First-principles data

r2SCAN+rVV10 predicts that a (102)-oriented surface of chalcopyrite AgInTe2 has a surface energy per unit area of 0.42 J/m2.